Formula	Symmetry	System	Theory	Result	lab value
6H-zinc(II) selenide	-	+1.5% uniaxial deformation along [1-100]	HSE06+D3(BJ)	theoretical lowest direct bandgap 2.478 eV	unstrained ZnSe (F-43m): band gap = 2.6 eV (0 K)
Li2SbOF5	P31, No. 144	under biaxial strain of +0.8% in the (0001) plane	DFT-PBE	volume per atom 12 A^3/atom	-
α-zirconium monosilicide	-	-	PET-OMAD-S (machine-learned potential)	ΔE_f -1.0 eV/atom	formation enthalpy = -37 kcal/mol (FeB type, 298 K)
ordered Ge0.4Si0.6	R-3m, No. 166	under biaxial strain of +3% in the (11-20) plane	GFN1-xTB (tight binding)	strain energy 18.85 meV/atom; average in-plane stress (σ_xx + σ_yy)/2 (tensile > 0) 4.203 GPa	-